Computed values

formula & space group & case & theory & remark & result \\
\hline
PdAl & P213 & +1% biaxial strain in the (001) plane & DFT-PBEsol & - & V/N 14.4 Å^3/atom \\
Au & - & -1.5% uniaxial strain along [001] & PET-MAD-S 1.6 (machine-learned potential) & - & total energy per atom referenced to zero strain 0.558 meV atom⁻¹; stress along the uniaxial loading direction (positive for tension) -0.633 GPa \\
Mn5Fe & P-62m & +3.38% shear strain between [11-20] and [1-100] & DFT-r2SCAN & - & average nearest-neighbor distance ⟨dNN⟩ 2.413 angstrom; shortest Fe–neighbor distance in the first coordination shell 2.412 angstrom; distance from iron to the furthest atom in its first coordination sphere 2.492 angstrom \\
YSc₃In₄ & I4/mmm & - & DFT-r2SCAN & - & near-Fermi-level density of states (DOS, window half-width ≈ 0.2 eV) 0.792 states/eV per atom \\
NaAgPtBr6 & P312 & - & DFT-PBEsol & - & modulus of rigidity (Hill average) 3.77 GPa; Young's modulus (Voigt–Reuss–Hill average) 10.55 GPa; elastic constant C11 32.54 GPa; elastic constant C12 21.68 GPa; elastic constant C13 10.10 GPa \\
CsAu₂RhCl₆ & R3̄ & - & DFT-r2SCAN & - & static dielectric constant 8.4 \\
Fr2Ag5AuS4 & C2/m & - & DFT-HSE06 & doubtful: it includes the strain energy of another functional's geometry & E_form -0.51 eV/atom \\
AlS & P6₃/mmc & at 1.5 GPa & DFT (LDA) & - & V/N 19.8 Å^3/atom \\